Simulation summary

* Ta (elemental tantalum) [Im3̄m], interstitial Li diffusion: r²SCAN (remark: this method missed its lab check) energy of the highest transition state relative to the substitutional impurity 2.29 eV
* W [Pm-3n], Ir migration by the interstitial mechanism: optB86b-vdW on r2SCAN geometries (remark: the same calculation in r2SCAN missed its lab check) energy of the highest transition state relative to the substitutional impurity 7.66 eV
* Nb [Im-3m], Pd migration by the interstitial mechanism: r²SCAN (remark: this method missed its lab check) energy of the highest transition state relative to the substitutional impurity 3.44 eV
* Zr (zirconium) [P6₃/mmc], interstitial Cr diffusion: r²SCAN (remark: this method missed its lab check) energy of the highest transition state relative to the substitutional impurity 1.74 eV